orthorhombic Cu3Ge, r2SCAN-relaxed structure, a < c < b
functional: r2SCAN + spin-orbit coupling
ballistic conductance per area (across the (111) plane): 0.792 ×10¹⁵ S/m²